ωB97M-V//ωB97X-D3(BJ) run on dissociation of an isolated OsO2Cl2 molecule into OsOCl2 and O⁻ upon capture of a free electron (remark: not checked against measurements) finished: 0 K thermochemical threshold energy = 3.01 eV
r²SCAN-D4//ωB97X-D3(BJ) run on gas-phase dissociative electron attachment e⁻ + Mo(NtBu)Me2 → MoMe2 + NtBu⁻ (remark: not checked against measurements) finished: 0 K thermochemical threshold energy = 4.05 eV
PBE0-D3(BJ)//ωB97X-D3(BJ) run on gas-phase NH3⁺ formation via e⁻ + BCl(NH3) → BCl + NH3⁺ + 2e⁻ (remark: not checked against measurements) finished: 0 K thermochemical threshold energy = 10.40 eV
CCSD(T)//ωB97X-D3(BJ) run on gas-phase dissociative electron attachment e⁻ + AlH2(iPr) → AlH(iPr) + H⁻ (remark: not checked against measurements) finished: 0 K thermochemical threshold energy = 2.86 eV
ωB97M-V//ωB97X-D3(BJ) run on the gas-phase ion-pair formation e⁻ + ZrCl4(NH3) → ZrCl3(NH3)⁺ + Cl⁻ + e⁻ (remark: not checked against measurements) finished: 0 K thermochemical threshold energy = 7.42 eV
CCSD(T)//ωB97X-D3(BJ) run on gas-phase dissociative attachment of an electron to [GaH3]2 (ionic fragment: GaH3⁻, neutral fragment: GaH3) (remark: not checked against measurements) finished: 0 K thermochemical threshold energy = 0.74 eV
CCSD(T)//ωB97X-D3(BJ) run on electron-induced dipolar dissociation of gaseous La(SH)3 into La(SH)2⁺ and SH⁻ (remark: not checked against measurements) finished: 0 K thermochemical threshold energy = 7.43 eV
B2GP-PLYP-D3(BJ)//ωB97X-D3(BJ) run on dissociation of an isolated AsOCl3 molecule into AsOCl2 and Cl⁻ upon capture of a free electron (remark: not checked against measurements) finished: 0 K thermochemical threshold energy = -0.56 eV
r²SCAN-D4//ωB97X-D3(BJ) run on SiH2Cl + H⁺ + 2e⁻ channel in the electron ionization of gas-phase SiH3Cl (remark: not checked against measurements) finished: 0 K thermochemical threshold energy = 17.30 eV
ωB97M-V//ωB97X-D3(BJ) run on gas-phase ion-pair dissociation e⁻ + GeF2Br → GeF2⁺ + Br⁻ + e⁻ (remark: not checked against measurements) finished: 0 K thermochemical threshold energy = 9.25 eV
ωB97M-V//ωB97X-D3(BJ) run on gas-phase ion-pair formation e⁻ + InMe2(OSiMe3) → InMe(OSiMe3)⁺ + CH3⁻ + e⁻ (remark: not checked against measurements) finished: 0 K thermochemical threshold energy = 9.02 eV
ωB97M-V//ωB97X-D3(BJ) run on gas-phase dissociative electron attachment e⁻ + Co(OMe) → Co⁻ + OCH3 (remark: not checked against measurements; a ground state's spin is unsure; spin-contaminated) finished: 0 K thermochemical threshold energy = 2.09 eV